Computed values

When the reaction O-[C3H9Si]* + HfCl4 → O-HfCl3* + [C3H9Si]Cl at a full inhibitor layer of (dimethylamino)trimethylsilane (bound by SiMe3(NMe2) + H* → SiC3H9* + C2H7N; 3.1 per nm²), less one molecule per cell, on hydroxylated monoclinic HfO2(-111), with 2.3 terminal OH and 2.3 bridging OH per nm² (1.31 nm² cell, gas at 10 Pa) is calculated with transition-state theory on ωB97M-V//r²SCAN+rVV10 (remark: not checked against measurements; the reference layer relaxed to a lower form; with estimated vibrations), the log10 of the net rate per site in s⁻¹ at 150 °C, for this reaction in the absence of competing ones is -5.6, the log10 of the net rate per site in s⁻¹ at 250 °C, for this reaction in the absence of competing ones is -2.0 and the log10 of the net rate per site in s⁻¹ at 350 °C, for this reaction in the absence of competing ones is 0.4.